Q: What does r2SCAN-D4//ωB97X-D3(BJ) give for the gas-phase dissociative electron attachment e⁻ + Hf(EtCp)(NMe2)3 → Hf(NMe2)3 + EtCp⁻ (remark: not checked against measurements)?
A: The thermochemical threshold at 0 K is 2.48 eV.

Task: estimate the r2SCAN-D4//ωB97X-D3(BJ) result for the gas-phase dissociative electron attachment e⁻ + acac → CH3CCHC(O)CH3 + O⁻ (parent molecule: the neutral radical of the acetylacetonato ligand) (remark: not checked against measurements).
Answer: thermochemical threshold at 0 K 3.98 eV

Task: estimate the ωB97M-V//ωB97X-D3(BJ) result for the gas-phase dissociative electron attachment e⁻ + SnMe2(tBu) → SnMe(tBu) + CH3⁻ (remark: not checked against measurements).
Answer: thermochemical threshold at 0 K 1.70 eV

Q: What does PBE0-D3(BJ)//ωB97X-D3(BJ) give for the gas-phase dissociative electron attachment e⁻ + Si(tBu)Cl3 → SiCl3⁻ + tBu (remark: not checked against measurements)?
A: The thermochemical threshold at 0 K is 0.64 eV.

Q: What does PBE0-D3(BJ)//ωB97X-D3(BJ) give for the gas-phase dissociative ionization e⁻ + B(SMe)3 → B(SMe)2 + SMe⁺ + 2 e⁻ (remark: not checked against measurements)?
A: The thermochemical threshold at 0 K is 13.24 eV.

Task: estimate the ωB97M-V//ωB97X-D3(BJ) result for the gas-phase dissociative electron attachment e⁻ + GaMe2(NiPr2) → GaMe(NiPr2) + CH3⁻ (remark: not checked against measurements).
Answer: thermochemical threshold at 0 K 3.25 eV

Q: What does B2GP-PLYP-D3(BJ)//ωB97X-D3(BJ) give for the gas-phase dissociative ionization e⁻ + Y(OMe) → Y⁺ + OCH3 + 2 e⁻ (remark: not checked against measurements; a ground state's spin is unsure)?
A: The thermochemical threshold at 0 K is 11.39 eV.

Task: estimate the ωB97M-V//ωB97X-D3(BJ) result for the gas-phase dissociative electron attachment e⁻ + SiF2(OiPr) → SiF2⁻ + OiPr (remark: not checked against measurements).
Answer: thermochemical threshold at 0 K 2.50 eV

Q: What does CCSD(T)//ωB97X-D3(BJ) give for the Cl⁻ + WF2Cl⁺ ion-pair channel of gas-phase WF2Cl2 under electron impact (remark: not checked against measurements; a ground state's spin is unsure)?
A: The thermochemical threshold at 0 K is 8.51 eV.

Q: What does r2SCAN-D4//ωB97X-D3(BJ) give for the gas-phase DEA channel In(O2CH)3 + e⁻ → In(O2CH)2 + O2CH⁻ (remark: not checked against measurements)?
A: The thermochemical threshold at 0 K is 0.64 eV.

Task: estimate the PBE0-D3(BJ)//ωB97X-D3(BJ) result for gas-phase dissociative attachment (e + GeF4(OH2) → H2O + GeF4⁻) (remark: not checked against measurements).
Answer: thermochemical threshold at 0 K -1.22 eV

Task: estimate the PBE0-D3(BJ)//ωB97X-D3(BJ) result for the SnBr⁺ + H + 2e⁻ channel in electron ionization of gaseous SnHBr (remark: not checked against measurements).
Answer: thermochemical threshold at 0 K 9.52 eV